Calculated properties

* CeVO4Cl (C2/m), at 600 K: r2SCAN median mean free path of heat-carrying phonons 5.8 nm, κ-weighted median phonon speed 2.9 km s⁻¹, median phonon lifetime (heat-carrying modes) 1.9 ps
* Mg3BiSb (P3m1), at 300 K: r2SCAN+rVV10 median mean free path of heat-carrying phonons 8.3 nm, κ-weighted median phonon speed 1.9 km s⁻¹, median phonon lifetime (heat-carrying modes) 5.2 ps
* K<sub>6</sub>Na<sub>3</sub>AlSb<sub>4</sub> (P6<sub>3</sub>/mmc, no. 194), at a temperature of 300 K: r2SCAN+rVV10 median mean free path of heat-carrying phonons 20 nm, κ-weighted median phonon speed 1.9 km s⁻¹, median phonon lifetime (heat-carrying modes) 10 ps
* Ca<sub>3</sub>Ga<sub>4</sub>O<sub>9</sub> (Cmm2, no. 35), at a temperature of 600 K: r2SCAN median mean free path of heat-carrying phonons 8.3 nm, κ-weighted median phonon speed 2.8 km s⁻¹, median phonon lifetime (heat-carrying modes) 2.5 ps